Computed values

r2SCAN+rVV10 predicts that the band of the O-H stretch of OH bonded to Hf (one mode per cell) at the reacting site after the step Hf-O-H* + ZnEt2 → Hf-O-ZnEt* + C2H6 (earlier: HfCl4 binds at O-H and loses Cl as HCl, then H2O replaces the grafted group's Cl with OH, releasing HCl (three times)) on α-cristobalite SiO2(101) surface with 4.9 single silanol groups per nm² (1.6 nm² cell) (remark: such values missed their lab check in r2SCAN+rVV10; the product may have lower forms) has a harmonic wavenumber of 3863 cm-1, an anharmonic wavenumber (Morse estimate) of 3677 cm-1 and a harmonic wavenumber with D in place of H of 2814 cm-1.